Simulation summary

Task: estimate the HISS result for a (1 1 0) slab of BaGeP$_2$ (I$\bar{4}$2d) (slab thickness = 5.1 Å).
Answer: electron affinity 2.69 eV

Q: What does vdW-DF3-opt2 give for the (010) surface of GeS2 (Fdd2) (15.0 Å film)?
A: The electron affinity is 4.84 eV.

Task: estimate the HSEsol result for a (0 1 0) slab of In$_3$GaPAs$_3$ (Cm) (slab thickness = 8.4 Å).
Answer: electron affinity 3.81 eV

Q: What does r2SCAN give for the (11-20) surface of PbVAsO6 (P312) (7.5 Å film)?
A: The electron affinity is 5.14 eV.

Q: What does HSE06 give for a (1 1 0) slab of Mg$_2$MnGaN$_4$ (Pmn2$_1$) (slab thickness = 8.5 Å)?
A: The electron affinity is 2.84 eV.

Task: estimate the vdW-DF3-opt1 result for the (010) surface of BeZn3SeTe3 (Cm) (6.2 Å film).
Answer: electron affinity 3.75 eV

Task: estimate the rVV10 result for a nanosheet of CdHgAsBr (Pmma) (number of layers: 1).
Answer: electron affinity 4.57 eV

Q: What does HSE12s give for the (110) surface of HgZnTe2 (I-42d) (13.4 Å film)?
A: The electron affinity is 3.87 eV.